With RPBE, we obtain for ruthenium in #225 (under uniaxial tension along [210], all other stress components relaxed) (remark: the same calculation in r2SCAN missed its lab check; in r2SCAN an instability sets in before the peak) an ideal tensile strength (first peak of the true stress) of 36.6 GPa.
Calculations on an O atom (neighbours Zn at 1.98 Å (which has 4 O), Zn at 2.05 Å (4 O), Zn at 2.09 Å (5 O), In at 2.33 Å (5 O)) in amorphous ternary oxide containing indium and zinc in a mole ratio of 1 to 2 (non-defective cell, melt-quench realization 5) with r2SCAN ΔSCF (remark: not checked against measurements; a learned potential made the glass) yield a core-level O 1s binding-energy shift (relative to its element's mean in the defect-free film) of -0.38 eV.
With LAK on r2SCAN geometries, we obtain for a Zn atom (neighbours O at 1.87, 1.94, 2.05 and 2.14 Å; nearest metal Ga at 2.91 Å; 2.15 Å from the defect) at an O vacancy with one H 3.1 Å away (charge 0; as H on metal; the missing O was bonded to 2 In and 2 Ga; the metals nearest to the vacant site are Zn at 2.2 Å, In at 2.2 Å, In at 2.3 Å, In at 2.5 Å and Ga at 3.6 Å) in amorphous phase of In-Ga-Zn-O with 3:2:1 cation stoichiometry (remark: not checked against measurements; a learned potential made the glass; it may ionize in a larger cell; the isotropic part lacks core polarization; this form is never the stable one in HSE06) an isotropic ⁶⁷Zn hyperfine coupling of 11.0 MHz, a principal ⁶⁷Zn hyperfine value (smallest in size) of 7.2 MHz, a principal ⁶⁷Zn hyperfine value (middle in size) of 11.4 MHz and a principal ⁶⁷Zn hyperfine value (largest in size) of 14.4 MHz.
With r2SCAN, we obtain for an O atom (bonded to 4 In; 3.70 Å from the defect) at an O vacancy holding two H (charge +2; as one H on metal and a hydroxyl; the missing O was bonded to 2 In and 1 Ga; nearest metals Ga at 1.9 Å, In at 2.2 Å, In at 2.2 Å, In at 3.4 Å and In at 3.7 Å) in amorphous ternary oxide containing indium and gallium in a mole ratio of 2 to 1 (remark: such values missed their lab check; a learned potential made the glass) a quadrupole coupling C_Q of ¹⁷O of 2.69 MHz and a field-gradient asymmetry η of 0.68.
With binary-encounter-Bethe (BEB) theory on G0W0 levels//ωB97X-D3(BJ), we obtain for gaseous BH2(OH2) (name: aquadihydridoboron) (remark: not checked against measurements) a total electron-impact ionization cross section at 50 eV of 5.84 Å², a total electron-impact ionization cross section at 70 eV of 6.01 Å², a total electron-impact ionization cross section at 100 eV of 5.75 Å², a total electron-impact ionization cross section at 200 eV of 4.48 Å², a total electron-impact ionization cross section at 500 eV of 2.61 Å² and a total electron-impact ionization cross section at 1000 eV of 1.58 Å².
Calculations on a defect pair of an O vacancy and Sc incorporated on the Hf sublattice ($\mathrm{V_{O}}$–$\mathrm{Sc_{Hf}}$) in m-hafnium oxide (O site surrounded by 3 Hf atoms averaging 2.08 Å away, m$_{tot}$(q = +1) = 0 μB, m$_{tot}$(q = 0) = 1 μB, q = 0 not in its ground-state configuration) with HSE06 (remark: the host also self-traps holes; such values missed their lab check) yield an emission width at 0 K (hole capture at charge 0) of 0.53 eV.
Calculations on the ligand transfer F* + Hacac → acac* + HF, which hands acac to a top In atom (originally bonded to 3 O and 3 F) on F-terminated bixbyite In$_2$O$_3$(111) (3.4 F nm⁻²) (simulation cell with a 1.78 nm² cross-section parallel to the surface) with r2SCAN+rVV10 (remark: not checked against measurements; the reagent may bind far more strongly at the surface's O) yield an adsorption energy before reaction (negative if bound) of -0.97 eV.
With r2SCAN+rVV10, we obtain for a (001) superlattice composed of the perovskites BaTiO$_3$ and BaZrO$_3$ (3/1 superlattice, fully relaxed, space group Pmc2₁, pseudocubic axes with a ≤ b) (remark: not checked against measurements; the cell is polar, so this may be a frozen ferroelectric's response) an ionic polarization from formal charges of 23.2 μC/cm².
Calculations on the reaction Si3H8* → SiH3SiHSiH3* + H* on Si-terminated HfSi(210) (axes b < c < a) with harmonic transition-state theory on r2SCAN+rVV10//rev-vdW-DF2 (remark: the same calculation in rev-vdW-DF2 missed its lab check on barriers; the barrier may be too low, as DFT didn't follow the whole path) yield a log10 of the backward rate constant in s⁻¹ (300 °C, per site at unit coverages) of 6.3 and a log10 of the reaction probability per collision from the gas (300 °C) of 0.0.
Calculations on the reaction Ru(Me-amd)2(CO)2* → Ru(Me-amd)2(CO)* + CO* on Ru/Si-terminated CsCl-type RuSi(110) (Me-amd: N,N'-dimethylacetamidinate) with harmonic transition-state theory on RPBE//rev-vdW-DF2 (remark: the barrier may be too low, as DFT didn't follow the whole path; the reactant is unbound in this method, so this means little) yield a log10 of the forward rate constant in s⁻¹ (200 °C) of 11.8, a log10 of the forward rate constant in s⁻¹ (300 °C) of 12.0 and a log10 of the forward rate constant in s⁻¹ (400 °C) of 12.0.
Calculations on Ag on Zn's site next to S on O's site in wurtzite ZnO in P63mc (charge 0, spin 1/2, about C3v symmetry, nucleus: Zn with 4 O at 1.95 to 2.01 Å, 2.95 Å from the atom with the most spin, mean of 3 alike) with DD-PBE0 on HSE06 geometries yield a quadrupole coupling eQVzz/h of ⁶⁷Zn of -6.21 MHz and a net spin on the atom (in its Voronoi cell) of 0.001 electrons.
Calculations on the step MoOF$_4$* + Si* → MoOF$_3$* + SiF* on Mo(110) with a preadsorbed Si coverage of 10.7 nm⁻² (1.12 nm² of surface per periodic cell) with harmonic transition-state theory on RPBE//rev-vdW-DF2 (remark: an adsorbed state may be short-lived; a lower path, on which other bonds change too, may exist; the barrier may be too low, as DFT didn't follow the whole path; DFT didn't follow the whole path; may be too fast, as any rise to the separated fragments isn't counted) yield a log10 of the forward rate constant in s⁻¹ (200 °C, per site at unit coverages) of 6.4, a log10 of the forward rate constant in s⁻¹ (300 °C, per site at unit coverages) of 7.5 and a log10 of the forward rate constant in s⁻¹ (400 °C, per site at unit coverages) of 8.2.
With r2SCAN ΔSCF on HSE06 geometries, we obtain for an O atom (bonded to 2 Si at 1.64 to 1.65 Å with an angle of 142°; 2.3 Å from the defect's centre; 0.1 Å into the Si from the interface) at a regular Si-Si bond with added O (charge 0; 1.5 Å into the Si from the interface) in a stack of SiO$_2$/Si(001) stack (structure 3) (remark: atoms' shifts narrowly missed their lab check; one small model of the interface; includes this model's interface dipole) a core-level O 1s binding-energy shift (relative to the mean line inside the amorphous SiO2 without the defect) of -0.98 eV.
Calculations on Mg on Si's site next to Si on C's site in 4H-SiC in P63mc (4H polytype, charge +3, Cs symmetry, local vibrational mode: the 2nd highest of 4, mostly of atoms other than the defect's Si, in a phonon gap) with r2SCAN yield a share of the mode's kinetic energy (on a C 1.97 Å from the defect's Si) of 0.35, a share of the mode's kinetic energy (on a nearby C) of 0.13, a share of the mode's kinetic energy (on a C 1.88 Å from the defect's Si) of 0.07, a share of the mode's kinetic energy (on a C 1.82 Å from the defect's Si) of 0.07, a share of the mode's kinetic energy (on a Si 2.44 Å from the defect's Si, the higher in share of 2 such) of 0.05 and a share of the mode's kinetic energy (on a C 1.83 Å from the defect's Si) of 0.04.
Calculations on a defect pair of N incorporated on the O sublattice and F incorporated on the O sublattice ($\mathrm{N_{O}}$–$\mathrm{F_{O}}$) in rutile tin dioxide in #136 (orthorhombic C_2v center, charge q = 0) with r2SCAN yield a mean distance from N to 3 Sn neighbours (for the defect's N) of 2.006 Å, a bond length F-Sn (the shortest at the defect) of 2.114 Å and a net spin moment of 0 μB.
With r2SCAN+rVV10, we obtain for the etch step F(g) → F (on its neighbour Ge), with none of the surface's bonds parted (the first reaction of F• near the Ge-Ge back bond of (*Ge)2GeBr2; once the site has reacted with 1 Br2) on Ge(100)-(2×1), with one Br on each dimer atom (1.28 nm² cell) (remark: includes the strain of a crowded layer; one ligand starts as a bridge to another atom; the etchant has already bound at the start; the saddle may be that of another motion) a Ge-F distance at the transition state (a bond that the reaction forms) of 2.15 Å and a lower bound on the transition state's imaginary frequency of 184 cm-1.